Computed values

DFT (PBEsol) gives Co2CuNi in P21/m a DOS near EF (about ±0.2 eV) of 1.034 states/eV per atom, an electron spin polarization in an energy window around EF of -67.49 %, a Hill shear modulus of 98.52 GPa, a VRH-averaged elastic modulus E of 256.7 GPa, a largest single-site spin moment (m_max) of 1.654 μB and a Hill-averaged Poisson ratio of 0.303.
r2SCAN meta-GGA gives CoLaSSb in R-3m a DOS near EF (about ±0.2 eV) of 0.670 states/eV per atom.
r2SCAN meta-GGA predicts that Ni3Pb4Pt2 in P3m1 (pressure: 6 GPa) has a DOS near EF (about ±0.2 eV) of 0.468 states/eV per atom.
HSE06 hybrid DFT predicts that Fe4GaHf3 in R-3m has a DOS near EF (about ±0.2 eV) of 0.382 states/eV per atom.
DFT-LDA gives Au4HfScSi2 in Amm2 (keeping the ScHfPt4Si2 lattice) a DOS near EF (about ±0.2 eV) of 0.319 states/eV per atom.
r2SCAN+SOC gives IrCo4 in I4/m a DOS near EF (about ±0.2 eV) of 0.877 states/eV per atom, a largest single-site spin moment (m_max) of 1.897 μB and a largest magnitude of the atomic orbital moment μL of 0.090 μB.
vdW-DF-cx predicts that KO6Ru2Sc in P4/mmm has a DOS near EF (about ±0.2 eV) of 0.611 states/eV per atom.
DFT (PBEsol) gives Ge2Ir3SiTa3 in P-62m (remark: doubtful: the average over energy may be far from the value at the Fermi level itself, and can even change the other way) a DOS near EF (about ±0.2 eV) of 0.853 states/eV per atom.
HSE06 hybrid DFT gives Fe3NiPt2 in C2/m a DOS near EF (about ±0.2 eV) of 0.317 states/eV per atom, an electron spin polarization in an energy window around EF of -29.81 % and a largest single-site spin moment (m_max) of 3.514 μB.
r2SCAN meta-GGA predicts that InY4Zn3 in R-3m ((11-20)-plane biaxial strain: +1%) has a DOS near EF (about ±0.2 eV) of 0.765 states/eV per atom, an energy relative to the unstrained structure of 1.791 meV per atom and an avg. in-plane stress (+ = tension) of 1.313 GPa.
N12 predicts that H6NiRb3 in Fm-3m has a DOS near EF (about ±0.2 eV) of 0.324 states/eV per atom, a Hill shear modulus of 9.73 GPa, a VRH-averaged elastic modulus E of 25.06 GPa, a C11 of 33.13 GPa, a C12 of 12.99 GPa and a C44 of 9.50 GPa.
HSE06 hybrid DFT predicts that Cd2Fe3Ga in P4/mmm (remark: doubtful) has a DOS near EF (about ±0.2 eV) of 0.284 states/eV per atom and an electron spin polarization in an energy window around EF of -34.16 %.
BLYP predicts that AsCo2Pd2Sb in P4mm has a DOS near EF (about ±0.2 eV) of 0.205 states/eV per atom.
HSE06 hybrid DFT predicts that B2 VRu in Pm-3m (at 4 GPa) has a DOS near EF (about ±0.2 eV) of 1.169 states/eV per atom and a Fermi velocity averaged over the Fermi surface of 4.042 10⁵ m/s.
MS-PBEl gives Hf2TaNiSi4 in Pmm2 a DOS near EF (about ±0.2 eV) of 0.502 states/eV per atom.
AM05 gives Ga2GeRu2 in P-3m1 a DOS near EF (about ±0.2 eV) of 0.517 states/eV per atom.
WC predicts that Ag2N2Ti in P-3m1 has a DOS near EF (about ±0.2 eV) of 0.247 states/eV per atom.
r2SCAN meta-GGA predicts that GaNi5P in P4/mmm ((100)-plane biaxial strain: -0.8%) has a DOS near EF (about ±0.2 eV) of 0.166 states/eV per atom, an energy relative to the unstrained structure of 1.454 meV per atom and an avg. in-plane stress (+ = tension) of -2.650 GPa.
rev-vdW-DF2 gives MoReSe4 in P-6m2 a DOS near EF (about ±0.2 eV) of 0.593 states/eV per atom, an electron spin polarization in an energy window around EF of 9.53 % and a largest single-site spin moment (m_max) of 0.280 μB.
DFT-LDA gives 1T-titanium(IV) selenide (relaxed at 4 GPa from the octahedral 1T polytype) a DOS near EF (about ±0.2 eV) of 0.337 states/eV per atom and a Fermi velocity averaged over the Fermi surface of 4.180 10⁵ m/s.
DFT-LDA predicts that NiSi2TiV2 in R-3m has a DOS near EF (about ±0.2 eV) of 1.139 states/eV per atom.
DFT (PBEsol) gives Al3Ru in P63/mmc a DOS near EF (about ±0.2 eV) of 0.264 states/eV per atom, a Hill shear modulus of 76.52 GPa, a VRH-averaged elastic modulus E of 195.9 GPa, a C11 of 279.8 GPa, a C12 of 136.8 GPa and a C13 of 52.17 GPa.
HSE06 hybrid DFT gives CCu3S4 in I-42m (uniaxially strained by +0.5% along [001]) (remark: doubtful: the average over energy may be far from the value at the Fermi level itself, and can even change the other way) a DOS near EF (about ±0.2 eV) of 0.567 states/eV per atom.
AM05 gives Ge2MoTi2 in P4/mbm a DOS near EF (about ±0.2 eV) of 0.402 states/eV per atom.